## In2Y4O (I4/mmm)
DFT-HSE06 results
N(E) within ~0.4 eV of EF: 0.337 states/eV per atom

## Pt5Ni (P-62m), (10-10) surface, 8.1 Å film
DFT-HSE06 results
calculated bandgap: 0.00 eV

## Ir3MnLa2Si4 (C222), Ge_Si center (site 3 of 3), 1 out of 12
HISS results
N(E) within ~0.4 eV of EF: 0.423 states/eV per atom
near-EF spin polarization: 3.02 %
total spin magnetic moment of the cell: 11.5 Bohr magnetons
highest spin magnetic moment among all atomic sites: 4.049 Bohr magnetons

## WNb3SeTe7 (Cm), V_Te (q = 0) center (site 3 of 7), calculated in a cell of 36 atoms
DFT (LDA) results
N(E) within ~0.4 eV of EF: 0.773 states/eV per atom